First-principles data

r2SCAN gives Co3Ru (space group P-6m2, No. 187) (at 600 K) (remark: metallic, and in good metals electrons carry most of the heat; by PBEsol, their part is 46 W/(m K) at 300 K; the lattice part leaves out scattering by electrons, so may be too high) a lattice thermal conductivity (a) of 4.2 W/(m K), a lattice thermal conductivity (b) of 4.2 W/(m K) and a lattice thermal conductivity (c) of 3.1 W/(m K).
r2SCAN predicts that Sr2Zn2Sb2O (space group P63/mmc, No. 194) (at 300 K) has a lattice thermal conductivity (a) of 3.9 W/(m K), a lattice thermal conductivity (b) of 3.9 W/(m K) and a lattice thermal conductivity (c) of 2.8 W/(m K).